DFT results

gaseous La2(C4H14NSi2)6 in the saturated vapor over solid La2(C4H14NSi2)6 (C4H14NSi2 has SMILES C[SiH](C)[N-][SiH](C)C), molecular crystal, SG P-1, 2 f.u./primitive cell; r²SCAN+rVV10//rev-vdW-DF2 (remark: the same calculation in rev-vdW-DF2 missed its lab check on differences between like compounds; melting and decomposition are ignored); mol. frac. at temp. where VP is 1 Torr: 6.6e-06
gaseous Zn2(S2CNEt2)2(Et)2 in the saturated vapor over solid Zn2(S2CNEt2)2(Et)2, molecular crystal, SG P21/c, 2 f.u./primitive cell; rev-vdW-DF2 (remark: this method missed its lab check on differences between like compounds; melting and decomposition are ignored; this method overstates metal-organics' vapor pressures, on average over tenfold; this functional's sublimation energies depend on the pseudopotentials); mol. frac. at temp. where VP is 1 Torr: 2.3e-05
gaseous ReC5O5 in the saturated vapor over solid Re2(CO)10, molecular crystal, SG C2/c, 2 f.u./primitive cell; PBE0-D4//rev-vdW-DF2 (remark: the same calculation in rev-vdW-DF2 missed its lab check on differences between like compounds; melting and decomposition are ignored; this method overstates metal-organics' vapor pressures, on average over tenfold); mol. frac. at temp. where VP is 1 Torr: 6.8e-12
gaseous Zr2(acac)2(OiPr)6 in the saturated vapor over solid Zr2(acac)2(OiPr)6, molecular crystal, space group P-1, 1 formula unit per primitive cell; rev-vdW-DF2 (remark: this method missed its lab check on differences between like compounds; melting and decomposition are ignored; this method overstates metal-organics' vapor pressures, on average over tenfold; the volume may be wrong, to judge by measurements; this functional's sublimation energies depend on the pseudopotentials); mol. frac. at temp. where VP is 1 Torr: 1
gaseous CuC14H25N2O in the saturated vapor over solid Cu2(C14H25N2O)2 (C14H25N2O has SMILES COC(=NC1CCCCC1)[N-]C1CCCCC1), molecular crystal, space group P21/c, 2 formula units per primitive cell; r²SCAN+rVV10//rev-vdW-DF2 (remark: the same calculation in rev-vdW-DF2 missed its lab check on differences between like compounds; melting and decomposition are ignored; a very soft mode may overstate the entropy and pressure); mol. frac. at temp. where VP is 1 Torr: 2.6e-17
gaseous TiC10H30N6Si in the saturated vapor over solid Ti2(C6H18N4Si)2(NMe2)4 (C6H18N4Si has SMILES CN(C)[Si]([N-2])(N(C)C)N(C)C), P-1 phase, molecular solid, 1 formula unit in each primitive cell; rev-vdW-DF2 (remark: this method missed its lab check on differences between like compounds; melting and decomposition are ignored; this method overstates metal-organics' vapor pressures, on average over tenfold; this functional's sublimation energies depend on the pseudopotentials); mol. frac. at temp. where VP is 1 Torr: 7.4e-16
gaseous Cu2(iPr-amd)2 in the saturated vapor over solid Cu2(iPr-amd)2, molecular crystal, SG C2/c, 4 f.u./primitive cell; r²SCAN-D4//rev-vdW-DF2 (remark: the same calculation in rev-vdW-DF2 missed its lab check on differences between like compounds; melting and decomposition are ignored; this method overstates metal-organics' vapor pressures, on average over tenfold; a very soft mode may overstate the entropy and pressure); mol. frac. at temp. where VP is 1 Torr: 1
gaseous Zn2(C10H24N3O)2(Me)2 in the saturated vapor over solid Zn2(C10H24N3O)2(Me)2 (C10H24N3O has SMILES CN(C)CC([O-])(CN(C)C)CN(C)C), molecular crystal, SG P21/c, 2 f.u./primitive cell; PBE0-D4//rev-vdW-DF2 (remark: the same calculation in rev-vdW-DF2 missed its lab check on differences between like compounds; melting and decomposition are ignored; this method overstates metal-organics' vapor pressures, on average over tenfold); mol. frac. at temp. where VP is 1 Torr: 0.99
gaseous Ga2(dmae)2(Me)4 in the saturated vapor over solid Ga2(dmae)2(Me)4, molecular crystal, space group Pna21, hypothetical packing copied from the In analogue; r²SCAN+rVV10//rev-vdW-DF2 (remark: the same calculation in rev-vdW-DF2 missed its lab check on differences between like compounds; melting and decomposition are ignored); mol. frac. at temp. where VP is 1 Torr: 0.86
gaseous NbF5 in the saturated vapor over solid Nb4F20, C2/m phase, molecular solid, 1 formula unit in each primitive cell; r²SCAN-D4//rev-vdW-DF2 (remark: the same calculation in rev-vdW-DF2 missed its lab check on differences between like compounds; melting and decomposition are ignored); mol. frac. at temp. where VP is 1 Torr: 0.058
gaseous ZrC10H27N3Si in the saturated vapor over solid Zr2(C6H15NSi)2(NMe2)4 (C6H15NSi has SMILES CC(C)(C)[Si](C)(C)[N-2]), molecular crystal, space group P21/c, 2 formula units per primitive cell; r²SCAN-D4//rev-vdW-DF2 (remark: the same calculation in rev-vdW-DF2 missed its lab check on differences between like compounds; melting and decomposition are ignored; this method overstates metal-organics' vapor pressures, on average over tenfold; a very soft mode may overstate the entropy and pressure); mol. frac. at temp. where VP is 1 Torr: 3.2e-26
gaseous Cu4(C3H9O3P)4(O2CCF3)4 in the saturated vapor over solid Cu4(C3H9O3P)4(O2CCF3)4 (C3H9O3P has SMILES COP(OC)OC), disordered molecular crystal modeled as ordered, space group P-1, 2 formula units in the primitive cell; r²SCAN+rVV10//rev-vdW-DF2 (remark: the same calculation in rev-vdW-DF2 missed its lab check on differences between like compounds; melting and decomposition are ignored; a very soft mode may overstate the entropy and pressure); mol. frac. at temp. where VP is 1 Torr: 0.0050